DFT results

When the band of the Al-O stretch of OH bonded to Al (mixed with the motion of the slab's own bonds; 8 modes per cell) on (0001) surface of AlN with three quarters of the outermost aluminum atoms bonded to OH and the remainder to H2O (supercell cross-section 1.0 nm²) is calculated with rev-vdW-DF2 (remark: not checked against measurements; the slab has an unscreened polarization field), the per-cell infrared absorption intensity for light polarized normal to the surface is 7.2 km/mol. When the band of the Si-H stretch of SiH bonded to three Si (the lower in wavenumber of 2 such; one mode per cell) at the reacting site after the step Si-H* + SiMe3(NMe2) → Si-SiMe3* + HNMe2 on Si(111) with a full monolayer of H in on-top sites (supercell cross-section 1.2 nm²) is calculated with rev-vdW-DF2 (remark: not checked against measurements; the product may have lower forms), the per-cell infrared absorption intensity for light polarized normal to the surface is 12 km/mol. When the band of the torsion of OH bonded to Si (mixed with the symmetric N-C stretch of CH3 bonded to N; the 2nd highest in wavenumber of 3 such; one mode per cell) at the reacting site after the step O-H* + SiMe2(NMe2)2 → O-SiMe(NMe2)2* + CH4 on α-cristobalite SiO2(101) surface with 4.9 single silanol groups per nm² (supercell cross-section 1.6 nm²) is calculated with r²SCAN+rVV10 (remark: not checked against measurements; the product may have lower forms), the per-cell infrared absorption intensity for light polarized normal to the surface is 12 km/mol. When the band of the O-H stretch of OH bonded to two Al (the lower in wavenumber of 2 such; 2 modes per cell) at the reacting site before the step O-H* + Hf(OMe)4 → O-Hf(OMe)3* + MeOH on hydroxylated α-Al2O3(0001), with 15.3 bridging OH per nm² (1.4 nm² cell) is calculated with GGA-PBEsol (remark: not checked against measurements; rough, from few k-points), the IIR per cell (in-plane, x + y) is 53 km/mol. We ran GGA-PBEsol on the band of the Si-N stretch of NH2 bonded to Si (mixed with the motion of the slab's own bonds; 3 modes per cell) at the reacting site before the step N-H* + Hf(NEtMe)4 → N-Hf(NEtMe)3* + HNEtMe on β-Si3N4(0001) covered with NH2 (6.0 nm⁻²) and NH (6.0 nm⁻²) (supercell cross-section 1.5 nm²) (remark: not checked against measurements) and found that its per-cell infrared absorption intensity for light polarized normal to the surface is 45 km/mol. We ran r²SCAN+rVV10 on the band of the symmetric P-H stretch of PH2 bonded to P (one mode per cell) at the reacting site after the step PH3(g) + H* → PH2* + H2(g) (at a surface P atom; with one H on each dimer) on H-covered In0.5Ga0.5P(001)-2×2 (1.3 nm² cell) (remark: not checked against measurements; the product may have lower forms) and found that its per-cell infrared absorption intensity for light polarized normal to the surface is 6.7 km/mol. We ran GGA-PBEsol on the band of the antisymmetric Hf-O stretch of O bonded to three Hf (mixed with the skeletal bend at Hf bonded to seven O; one mode per cell) at the reacting site after the step O-H* + HfI4 → O-HfI3* + HI on hydroxylated monoclinic HfO2(-111), with 2.3 terminal OH and 2.3 bridging OH per nm² (1.3 nm² cell) (remark: not checked against measurements; the product may have lower forms; rough, from few k-points) and found that its IIR per cell (in-plane, x + y) is 440 km/mol. When the band of the antisymmetric Zn-F stretch of F bonded to two Zn (mixed with the skeletal bend at Zn bonded to two F and two O; skeletal bend at Zn bonded to four F and O; the higher in wavenumber of 2 such; 8 modes per cell) on fluorinated wurtzite ZnO(10-10), with 11.9 F per nm² (1.3 nm² cell) is calculated with rev-vdW-DF2 (remark: not checked against measurements), the per-cell infrared absorption intensity for light polarized normal to the surface is 5.3 km/mol.